| Formula | System | Theory | Remark | Relative energy of the transition structure (zero: neutral passivated defect alone + gaseous NH₃) [eV] |
|---|---|---|---|---|
| a Si dangling bond (backed by three O) near the interface of SiO2 on Si0.5Ge0.5(001) strained to Si | 3.6 Å into the amorphous SiO2 from interface 2, total charge 0, reaction: Si-H + NH3 → Si-NH2 + H2 | HSE06 | one path at one site in one model; an end point may not be fully relaxed; not checked against measurements | 1.61 |
| a Ge dangling bond (backed by two Ge and one O) near the interface of GeO2 on Ge(001) | 0.9 Å into the Ge from interface 1, total charge 0, reaction: Ge-H + NH3 → Ge-NH2 + H2 | r2SCAN+rVV10 | one path at one site in one model; the bonds that change differ from those named; an end point may not be fully relaxed; may include a change elsewhere in the stack; more than one step, with one saddle converged; not checked against measurements | 1.58 |